Calculated properties

| Formula | System | Theory | Remark | Transition level above valence band of Si (+1/0) [eV] |
|---|---|---|---|---|
| Si(001)/SiO₂ system | Si dangling bond (backed by three Si, a model of the Pb1 centre) near the interface, located in Si, interface 2 at a distance of 0.7 Å | HISS | one site in one model; one charge is only metastable; the same calculation in HSE06 failed its lab check | -0.06 |